{"compound": "strontium hydride bromide (SrHBr)", "space_group": "P4/nmm, no. 129", "method": "a calculation of Eu²⁺'s light (r2SCAN+U ΔSCF and a learned potential's force constants)", "Eu²⁺ emission bandwidth at room temperature [meV]": 359}
{"compound": "orthorhombic perovskite scandium aluminate", "method": "HSE06", "calculated energy band gap [eV]": 6.57}
{"compound": "macedonite (lead titanate)", "method": "HSE06", "calculated energy band gap [eV]": 2.93}
{"compound": "Mg4Cu3Sn4", "space_group": "P-4m2, no. 115", "method": "r2SCAN", "calculated energy band gap [eV]": 0.00}
{"compound": "surface of H–Si(NH)–CH2–Si–OCH3 dimers strained by +1.5%", "method": "Quantum ESPRESSO (PBE, equivalent core)", "O 1s CLS [eV]": 0.08, "Si 2p core-level shift of the left atom [eV]": 0.83}
{"compound": "Pa3O4N2Cl", "space_group": "R-3m, no. 166", "method": "PBE", "volumetric mass density [g/cc]": 9.11, "energy relative to competing phases [meV/atom]": -67, "E_coh [eV/atom]": 7.38}
{"compound": "Ba3Lu2O5Se", "space_group": "P4/mmm, no. 123", "method": "HSE06", "calculated energy band gap [eV]": 3.66}
{"compound": "NaErCl4", "space_group": "P2/c, no. 13", "method": "r2SCAN+rVV10", "remark": "4f moments left out", "net magnetic moment μ [Bohr magnetons per atom]": 0.00}